Sr2AgScO4 in P21/c by r2SCAN → static permittivity that screens a point charge 16.6
Ag$_2$MgGeTe$_4$(001) surface in I$\bar{4}$2m by r2SCAN (remark: on (001), next to Ag and Te) → barrier to splitting gaseous H2 in r2SCAN 1.704 eV, energy of H2's fragments side by side in r2SCAN 1.62 eV, transition-state energy for splitting H2 in r2SCAN 1.70 eV